Computed values

the reaction cyclo[C(CHC)CHCHCHCHCH]* + O* → cyclo[C(CC)CHCHCHCHCH]* + OH* on Ru(10-15)
functional: RPBE//rev-vdW-DF2
remark: not checked against measurements
reaction energy (each species adsorbed separately): 0.51 eV